Calculated properties

According to vdW-DF2, W2B2C (No. 44) (remark: doubtful: it includes the strain energy of another functional's geometry) has a ΔEf of 0.5 eV atom⁻¹.

At the HSE06 level, ZnMg3Se4 (No. 121) shows a ΔEf of -1.3 eV atom⁻¹.

At the AM05 level, Np4AsP3 (No. 229) (remark: doubtful: it includes the strain energy of another functional's geometry) shows a ΔEf of -0.4 eV atom⁻¹.

According to r2SCAN, Ni3Pt2Fe2 (No. 12) (remark: doubtful: it includes the strain energy of another functional's geometry) has a ΔEf of -0.2 eV atom⁻¹.